Computed values

1. Mn$_7$Zn$_6$Ge$_2$ in #227: PBE volume 14.2 Å³ per atom
2. CsKH2F4 in I422: PBEsol volume 16.1 Å³ per atom
3. HfZrO4 in Pc, -0.8% biaxial strain in the (001) plane: PET-OMAD-S (machine-learned potential) volume 10.9 Å³ per atom
4. AgBi$_2$ in #191: PBE volume 28.8 Å³ per atom
5. Ta$_2$Nb$_3$As$_5$ in #12, under 3 GPa: PBEsol volume 17.9 Å³ per atom
6. Fe$_3$Pt$_3$PdNi$_5$ in #6, +0.5% [100] uniaxial strain: PET-OMat-S (machine-learned potential) volume 12.9 Å³ per atom
7. Ti$_2$Mo$_2$C$_3$Si in #194, (0001) in-plane biaxial strain of -0.8%: SevenNet-0 (machine-learned potential) volume 11.7 Å³ per atom
8. RuIrNiCu in #25, -1.5% [100] uniaxial strain: PBE volume 12.8 Å³ per atom